First-principles data

Crystal & Case & Method & Remark & Result \\
\hline
adsorption structure of MoF$_{6}$ on unterminated cubic TaN(100), distorted & intact molecule, surface coverage 0.65 nm^-2 & r2SCAN+rVV10 & this method missed its lab check; the thin slab distorts; the surface is metastable, as it has a lower form; at best metastable, as a reacted form is lower in r2SCAN+rVV10 & E$_{ad}$ (negative values indicate attraction to the surface) -5.85 eV \\
RuCp2 adsorbed on fluorinated rutile SnO2(110), with 4.7 terminal F and 4.7 bridging F per nm² & intact molecule, surface coverage 0.78 nm^-2 & RPBE-D3//r2SCAN+rVV10 & not checked against measurements; the gap nearly closes, so it's sensitive to the cell and method; depends on the slab's thickness & E$_{ad}$ (negative values indicate attraction to the surface) -1.50 eV \\
SiH$_{2}$Cl$_{2}$/CoSi(100) adsorption system (Co/Si-terminated, 20.5 Co/nm² preadsorbed) & simulation cell of 1.17 nm² in the surface plane & RPBE//rev-vdW-DF2 & the same calculation in rev-vdW-DF2 missed its lab check on clean surfaces; it may split as it lands & adsorption energy, with more negative values meaning stronger binding 0.31 eV \\
Ta(OMe)5 adsorbed on bare Cu(111) & intact molecule, surface coverage 0.67 nm^-2 & vdW-DF2 & the same calculation in r2SCAN+rVV10 missed its lab check; counts from the monomer, though the vapour can be largely dimers & E$_{ad}$ (negative values indicate attraction to the surface) -0.58 eV \\
TiCl4 adsorbed on bare WC(0001), ending in W & coverage 1.14 per nm², intact & r2SCAN+rVV10 & this method missed its lab check; at best metastable, as a reacted form is lower in r2SCAN+rVV10 & E$_{ad}$ (negative values indicate attraction to the surface) -2.54 eV \\
WOBr on W(110) & - & r2SCAN+rVV10//rev-vdW-DF2 & the same calculation in rev-vdW-DF2 missed its lab check & adsorption energy, with more negative values meaning stronger binding -6.86 eV; energy of formation from W(s), HBr(g), H$_{2}$O(g) and H$_{2}$(g) -2.86 eV \\
disilazane adsorbed on α-cristobalite SiO2(101) with 4.9 single silanols per nm² & intact molecule, surface coverage 0.61 nm^-2 & ωB97M-V//r2SCAN+rVV10 & the same calculation in r2SCAN+rVV10 missed its lab check & E$_{ad}$ (negative values indicate attraction to the surface) -0.61 eV \\
NbCl$_{5}$ on clean Si(100)-p(2×2) with buckled dimers & intact molecule, surface coverage 0.85 nm^-2 & rev-vdW-DF2//r2SCAN+rVV10 & the same calculation in r2SCAN+rVV10 missed its lab check; the gap nearly closes, so it's sensitive to the cell and method; at best metastable, as a reacted form is lower in r2SCAN+rVV10 & E$_{ad}$ (negative values indicate attraction to the surface) -1.69 eV \\
AlF$_{3}$ on Rh(211) & - & r2SCAN+rVV10//rev-vdW-DF2 & the same calculation in rev-vdW-DF2 missed its lab check; the slab's lower magnetic state isn't used & adsorption energy, with more negative values meaning stronger binding -2.24 eV; E$_{form}$ (ref. Al(s), HF(g), H$_{2}$(g)) -6.03 eV \\
AlCl3 adsorbed on Al-terminated γ-TiAl(110) & - & rev-vdW-DF2 & this method missed its lab check & adsorption energy, with more negative values meaning stronger binding -2.00 eV; E$_{form}$ (ref. Al(s), HCl(g), H$_{2}$(g)) -5.01 eV \\
SiHCl3 adsorbed on bare Ge(100), with buckled dimers (p(2×2)) & coverage 0.78 per nm², intact & RPBE-D3//r2SCAN+rVV10 & the same calculation in r2SCAN+rVV10 missed its lab check; at best metastable, as a reacted form is lower in r2SCAN+rVV10 & E$_{ad}$ (negative values indicate attraction to the surface) -0.34 eV \\
SiMe3(NMe2) adsorbed on bare β-Mo2N(001) & coverage 0.69 per nm², intact & r2SCAN+rVV10 & this method missed its lab check; the surface is metastable, as it has a lower form & E$_{ad}$ (negative values indicate attraction to the surface) -1.63 eV \\